Simulation summary

Q: What does mBEEF give for a neutral carbon vacancy defect (Vac$_{\mathrm{C}}$) in HfZrC (P3m1) (27-atom cell, chemical potentials of the pure elements) (remark: doubtful: it includes the strain energy of another functional's geometry)?
A: The energy of formation is 2.83 eV.

Task: estimate the Stillinger-Weber (force field) result for CdHg3S2TeSe (Imm2).
Answer: atomic volume 27.8 Å3/atom

Task: estimate the r2SCAN result for Ni$_{2}$InTe(100) surface (Pbcm) (film 7.9 angstroms in thickness).
Answer: ⟨d$_{NN}$⟩ 2.526 angstrom, film thickness measured between the outermost atomic centers 6.048 angstrom and closest atom–atom distance 2.466 angstrom

Q: What does HISS give for CuBiS$_{2}$ (Fdd2)?
A: The calculated E$_{g}$ is 0.94 eV.
When CuBiS2 (Pnma) is measured, the band gap is 1.65 eV (approximate value).

Task: estimate the r2SCAN result for the (0001) surface of Ni3AuSb8 (R-3) (3.6 Å film).
Answer: ⟨d$_{NN}$⟩ 2.706 angstrom, film thickness measured between the outermost atomic centers 2.036 angstrom and closest atom–atom distance 2.657 angstrom

Q: What does r2SCAN give for GdPt$_{2}$In(10$\bar{1}$0) surface (P6$_{3}$/mmc) (film 7.9 angstroms in thickness)?
A: The E$_{vac}$ − E$_{F}$ is 3.83 eV.

Q: What does HSE06 give for Hf$_{3}$Rh$_{2}$NiGa$_{3}$(10$\bar{1}$0) surface (P$\bar{6}$2m) (film 12.3 angstroms in thickness) (remark: doubtful: it includes the strain energy of another functional's geometry)?
A: The surface energy is 2.24 J/m².

Q: What does HSE06 give for CdHg$_{2}$Se$_{3}$(010) surface (Cc) (film 13.0 angstroms in thickness)?
A: The VBM depth below vacuum is 5.84 eV.

Q: What does PBEsol give for a silver dopant on an iridium site (Ag$_{\mathrm{Ir}}$) in Ti$_{3}$Ir$_{2}$Si$_{3}$ (Cmcm) (site fraction 1/12)?
A: The energy of substitution is 2.08 eV.

Task: estimate the PBEsol result for a neutral boron interstitial (B$_{\mathrm{i}}$) in W$_{3}$MoRu$_{12}$ (Pmm2) (32-atom cell, chemical potentials of the pure elements).
Answer: energy of formation 0.03 eV

Task: estimate the HSE06 result for Ba$_{2}$SrLu$_{4}$O$_{9}$ (R3).
Answer: ρ$_{calc}$ 7.822 g cm⁻³, ⟨d$_{NN}$⟩ 2.263 angstrom, length of lattice vector a 5.968 angstrom, c-axis lattice parameter 24.90 angstrom, average nearest-neighbor distance around Ba (CN = 3) 2.673 angstrom and average nearest-neighbor distance around Sr (CN = 3) 2.509 angstrom

Q: What does r2SCAN give for Fe$_{2}$RuSn$_{3}$ (Imma) (remark: doubtful: it includes the strain energy of another functional's geometry)?
A: The enthalpy of formation is 0.00 eV per atom.

Q: What does PBEsol give for La$_{4}$Au$_{2}$Ag$_{3}$(11$\bar{2}$0) surface (P$\bar{3}$m1) (film 10.2 angstroms in thickness)?
A: The DOS within ~0.2 eV of E$_{F}$ is 0.991 states/eV per atom.

Task: estimate the HSE06 result for a neutral silicon vacancy defect (Vac$_{\mathrm{Si}}$) (site 4 of 10) in GeSi$_{13}$C$_{2}$ (Cm) (32-atom cell, chemical potentials of the pure elements) (remark: doubtful: it includes the strain energy of another functional's geometry).
Answer: energy of formation 1.86 eV

Task: estimate the HISS+SOC result for BaSrW$_{2}$O$_{8}$(100) surface (I$\bar{4}$m2) (film 3.9 angstroms in thickness).
Answer: electron affinity χ 1.96 eV

Q: What does HSE06 give for MgCd$_{3}$Se$_{4}$ (P$\bar{4}$3m)?
A: The calculated E$_{g}$ is 2.02 eV.

Task: estimate the HSE06 result for Ba$_{3}$Ge$_{4}$(100) surface (Immm) (film 8.5 angstroms in thickness).
Answer: DOS within ~0.2 eV of E$_{F}$ 0.231 states/eV per atom

Task: estimate the HSE06 result for a neutral Al-on-Ga antisite (site 3 of 4) in GaAlP2 (P3m1) (48-atom cell, from the pure elements) (remark: doubtful: it includes the strain energy of another functional's geometry).
Answer: energy of formation -0.44 eV

Q: What does LDA give for a thin (100)-oriented layer of CdHgS$_{2}$ (roughly 10 Å in thickness, a {110} face of the cubic parent, outermost sulfur substituted with tellurium)?
A: The electron affinity χ is 4.42 eV.

Task: estimate the PBEsol result for Y$_{2}$Ag$_{2}$S$_{2}$TeSe (P1).
Answer: enthalpy of formation -1.21 eV per atom

Task: estimate the HSEsol result for MnFeSi (P-62m).
Answer: calculated E$_{g}$ 0.00 eV

Task: estimate the PET-MAD-S 1.6 (machine-learned potential) result for a fluorine dopant on a nitrogen site (F$_{\mathrm{N}}$) in ZrWN (P4/nmm) (site fraction 1/8).
Answer: energy of substitution 0.29 eV

Task: estimate the r2SCAN result for MnNi2Zn (I4/mmm).
Answer: magnetization M 1.10 Bohr magnetons per atom

Q: What does WC give for MnB$_{2}$SnO$_{6}$ (R$\bar{3}$)?
A: The highest spin moment of any atom is 4.595 Bohr magnetons.

Task: estimate the r2SCAN result for MgBeSe$_{2}$(110) surface (I$\bar{4}$2d) (film 8.0 angstroms in thickness).
Answer: electron affinity χ 2.73 eV

Task: estimate the HSE06 result for Ba$_{2}$SrAu$_{6}$(10$\bar{1}$0) surface (P6/mmm) (film 21.4 angstroms in thickness).
Answer: DOS within ~0.2 eV of E$_{F}$ 0.261 states/eV per atom

Task: estimate the r2SCAN+rVV10 result for a hafnium dopant on a titanium site (Hf$_{\mathrm{Ti}}$) (site 2 of 3) in Ti$_{5}$Al$_{2}$N$_{3}$ (R$\bar{3}$m) (site fraction 1/20).
Answer: DOS within ~0.4 eV of E$_{F}$ 0.431 states/eV per atom

Task: estimate the MVS result for a neutral titanium vacancy defect (Vac$_{\mathrm{Ti}}$) (11-fold site) in Ti$_{2}$Al (P6$_{3}$/mmc) (supercell size: 36 atoms).
Answer: DOS within ~0.4 eV of E$_{F}$ 0.958 states/eV per atom

Task: estimate the HSE06 result for MnIrCoAl(110) surface (F$\bar{4}$3m) (film 10.3 angstroms in thickness) (remark: doubtful).
Answer: E$_{vac}$ − E$_{F}$ 4.60 eV

Task: estimate the HSE06 result for NbPt$_{8}$(001) surface (I4/mmm) (film 3.9 angstroms in thickness).
Answer: calculated E$_{g}$ 0.00 eV

Task: estimate the r2SCAN0 result for Mo substituting for In in InSiTe3 (P-31m) (1 in 6).
Answer: calculated maximum gap around the Fermi energy 1.849 eV, calculated energy separation between the highest filled and lowest empty states 1.849 eV, cell spin magnetic moment 3 Bohr magnetons and highest spin moment of any atom 2.545 Bohr magnetons

Q: What does MACE-MPA-0 (machine-learned potential) give for CrRh$_{5}$ (P$\bar{6}$2m)?
A: The enthalpy of formation is -0.06 eV per atom.